Simulation summary

formula, symmetry, case, theory, result
Se₃S, C2, "ordering with C2 symmetry, 50% of pairs unlike", rev-vdW-DF2, formation energy 0.04 eV atom⁻¹
Ti3Nb3CN5, P3m1, -, MACE-MPA-0 (machine-learned potential), isotropic shear modulus μ (Hill approximation) 132.8 GPa; VRH Young's modulus 345.4 GPa; elastic tensor component C11 458.2 GPa; elastic tensor component C12 187.3 GPa; elastic tensor component C13 223.0 GPa; elastic tensor component C33 415.4 GPa